Calculated properties

hybrid DFT (HSE06) run on AgAl3As2Te2 (P-4m2) finished: valence-band Nv*K* at the HSE06 level = 2.1, HSE06 hole effective mass along the lightest direction = 0.46 mₑ, largest eigenvalue of the HSE06 hole effective mass tensor = 2.91 mₑ, min[E_VB1(k) − E_VB2(k)] for the top two valence bands near the VBM (HSE06) = 0.14 eV, assured valence-band Fermi surface complexity factor Nv*K* from HSE06 = 0.9, assured hole density-of-states effective mass (HSE06) = 0.54 mₑ
hybrid DFT (HSE06) run on AgIn3As2Te2 (P-4m2) finished: valence-band Nv*K* at the HSE06 level = 0.6, HSE06 hole effective mass along the lightest direction = 0.32 mₑ, largest eigenvalue of the HSE06 hole effective mass tensor = 0.61 mₑ, min[E_VB1(k) − E_VB2(k)] for the top two valence bands near the VBM (HSE06) = 0.12 eV, assured valence-band Fermi surface complexity factor Nv*K* from HSE06 = 0.6, assured hole density-of-states effective mass (HSE06) = 0.27 mₑ
hybrid DFT (HSE06) run on MgBeS2 (I-42d) finished: valence-band Nv*K* at the HSE06 level = 1.2, HSE06 hole effective mass along the lightest direction = 1.00 mₑ, largest eigenvalue of the HSE06 hole effective mass tensor = 1.18 mₑ, min[E_VB1(k) − E_VB2(k)] for the top two valence bands near the VBM (HSE06) = 0.04 eV, assured valence-band Fermi surface complexity factor Nv*K* from HSE06 = 1.2, assured hole density-of-states effective mass (HSE06) = 1.27 mₑ
hybrid DFT (HSE06) run on Ag2MgSnSeS3 (Cm) finished: valence-band Nv*K* at the HSE06 level = 2.1, HSE06 hole effective mass along the lightest direction = 0.37 mₑ, largest eigenvalue of the HSE06 hole effective mass tensor = 9.90 mₑ, min[E_VB1(k) − E_VB2(k)] for the top two valence bands near the VBM (HSE06) = 0.05 eV, assured valence-band Fermi surface complexity factor Nv*K* from HSE06 = 2.1, assured hole density-of-states effective mass (HSE06) = 1.37 mₑ
hybrid DFT (HSE06) run on TlCuZrSe3 (Cmcm) finished: valence-band Nv*K* at the HSE06 level = 3.3, HSE06 hole effective mass along the lightest direction = 0.22 mₑ, largest eigenvalue of the HSE06 hole effective mass tensor = 24.57 mₑ, min[E_VB1(k) − E_VB2(k)] for the top two valence bands near the VBM (HSE06) = 0.19 eV, assured valence-band Fermi surface complexity factor Nv*K* from HSE06 = 2.9, assured hole density-of-states effective mass (HSE06) = 0.93 mₑ
hybrid DFT (HSE06) run on Cd2SeS (P3m1) finished: valence-band Nv*K* at the HSE06 level = 1.1, HSE06 hole effective mass along the lightest direction = 0.48 mₑ, largest eigenvalue of the HSE06 hole effective mass tensor = 2.55 mₑ, min[E_VB1(k) − E_VB2(k)] for the top two valence bands near the VBM (HSE06) = 0.12 eV, assured valence-band Fermi surface complexity factor Nv*K* from HSE06 = 1.1, assured hole density-of-states effective mass (HSE06) = 0.67 mₑ
hybrid DFT (HSE06) run on SrZn2As2 (P-3m1) finished: valence-band Nv*K* at the HSE06 level = 0.9, HSE06 hole effective mass along the lightest direction = 0.26 mₑ, largest eigenvalue of the HSE06 hole effective mass tensor = 0.59 mₑ, min[E_VB1(k) − E_VB2(k)] for the top two valence bands near the VBM (HSE06) = 0.08 eV, assured valence-band Fermi surface complexity factor Nv*K* from HSE06 = 0.9, assured hole density-of-states effective mass (HSE06) = 0.29 mₑ
hybrid DFT (HSE06) run on CuZn2GaS4 (I-42m) finished: valence-band Nv*K* at the HSE06 level = 1.2, HSE06 hole effective mass along the lightest direction = 0.85 mₑ, largest eigenvalue of the HSE06 hole effective mass tensor = 0.99 mₑ, min[E_VB1(k) − E_VB2(k)] for the top two valence bands near the VBM (HSE06) = 0.04 eV, assured valence-band Fermi surface complexity factor Nv*K* from HSE06 = 1.2, assured hole density-of-states effective mass (HSE06) = 1.08 mₑ
hybrid DFT (HSE06) run on Cu2HgSiS4 (Pmn21) finished: valence-band Nv*K* at the HSE06 level = 1.2, HSE06 hole effective mass along the lightest direction = 0.58 mₑ, largest eigenvalue of the HSE06 hole effective mass tensor = 2.00 mₑ, min[E_VB1(k) − E_VB2(k)] for the top two valence bands near the VBM (HSE06) = 0.10 eV, assured valence-band Fermi surface complexity factor Nv*K* from HSE06 = 1.1, assured hole density-of-states effective mass (HSE06) = 1.01 mₑ
hybrid DFT (HSE06) run on half-Heusler NbRuSb (F-43m) finished: valence-band Nv*K* at the HSE06 level = 5.1, HSE06 hole effective mass along the lightest direction = 0.69 mₑ, largest eigenvalue of the HSE06 hole effective mass tensor = 0.69 mₑ, min[E_VB1(k) − E_VB2(k)] for the top two valence bands near the VBM (HSE06) = 0.02 eV, assured valence-band Fermi surface complexity factor Nv*K* from HSE06 = 5.1, assured hole density-of-states effective mass (HSE06) = 2.03 mₑ
hybrid DFT (HSE06) run on SrCaSn (Pnma) finished: valence-band Nv*K* at the HSE06 level = 2.3, HSE06 hole effective mass along the lightest direction = 0.19 mₑ, largest eigenvalue of the HSE06 hole effective mass tensor = 1.57 mₑ, min[E_VB1(k) − E_VB2(k)] for the top two valence bands near the VBM (HSE06) = 0.26 eV, assured valence-band Fermi surface complexity factor Nv*K* from HSE06 = 2.3, assured hole density-of-states effective mass (HSE06) = 0.81 mₑ
hybrid DFT (HSE06) run on Hf2ZrN4 (Cmcm) finished: valence-band Nv*K* at the HSE06 level = 1.8, HSE06 hole effective mass along the lightest direction = 0.36 mₑ, largest eigenvalue of the HSE06 hole effective mass tensor = 3.87 mₑ, min[E_VB1(k) − E_VB2(k)] for the top two valence bands near the VBM (HSE06) = 0.27 eV, assured valence-band Fermi surface complexity factor Nv*K* from HSE06 = 1.8, assured hole density-of-states effective mass (HSE06) = 1.28 mₑ
hybrid DFT (HSE06) run on zinc-blende BP finished: valence-band Nv*K* at the HSE06 level = 3.1, HSE06 hole effective mass along the lightest direction = 0.43 mₑ, largest eigenvalue of the HSE06 hole effective mass tensor = 0.43 mₑ, min[E_VB1(k) − E_VB2(k)] for the top two valence bands near the VBM (HSE06) = 0.00 eV, assured valence-band Fermi surface complexity factor Nv*K* from HSE06 = 3.1, assured hole density-of-states effective mass (HSE06) = 0.91 mₑ